Simulation summary

compound & system & theory & remark & result \\
\hline
Ru(0001), with a quarter layer of O in hcp hollows (2×2) & W atom (bonded to O and 4 Cl, and to O of the surface) of intact adsorbed WOCl4, coverage 0.99 per nm² & PBEsol ΔSCF on r²SCAN+rVV10 geometries & not checked against measurements; at best metastable, as a reacted form is lower; less sure for a transition metal in a compound & work-function-corrected W 4f7/2 binding-energy shift (φ of the adsorbate-free surface added) relative to W coordinated by O and 4 Cl in the free WOCl4 molecule -3.99 eV \\
clean W(110) & W atom (bonded to 6 F) of intact adsorbed WF6, θ = 0.88 nm⁻² & RPBE ΔSCF on r²SCAN+rVV10 geometries & not checked against measurements; at best metastable, as a reacted form is lower; less sure for a transition metal in a compound & XPS chemical shift of W 4f7/2 vs. W bonded to 6 F in WF6(g) (adsorbate-free surface work function added) -6.53 eV \\
clean Co(0001) & W atom (in Cl3OW; bonded to O and 3 Cl, and to 3 Co of the surface) of reacted WOCl4 (split into Cl3OW (on Co) and Cl (on Co)), θ = 1.19 nm⁻² & PBEsol ΔSCF on r²SCAN+rVV10 geometries & not checked against measurements; other products may be lower; less sure for a transition metal in a compound & work-function-corrected W 4f7/2 binding-energy shift (φ of the adsorbate-free surface added) relative to W coordinated by O and 4 Cl in the free WOCl4 molecule -4.73 eV \\
clean Ir(111) & W atom (bonded to 6 Cl, and to Ir of the surface) of intact adsorbed WCl6, θ = 0.98 nm⁻² & PBEsol ΔSCF on r²SCAN+rVV10 geometries & not checked against measurements; at best metastable, as a reacted form is lower; less sure for a transition metal in a compound & XPS chemical shift of W 4f7/2 vs. W bonded to 6 Cl in WCl6(g) (adsorbate-free surface work function added) -4.01 eV \\
La2O3(0001) (hexagonal, hydroxylated, 10.0 OH/nm²) & W atom (in F5W; bonded to 5 F, and to 2 O of the surface) of the adsorbed product of the step O-H* + WF6 → O-WF5* + HF, θ = 0.83 nm⁻² & PBEsol ΔSCF on r²SCAN+rVV10 geometries & not checked against measurements; one of several forms of this termination; the surface is metastable, as it has a lower form; the product may have lower forms; a little less sure, as it converged slowly; less sure for a transition metal in a compound & W 4f7/2 BE shift from W with 6 bonded F neighbors in WF6 vapor -5.99 eV \\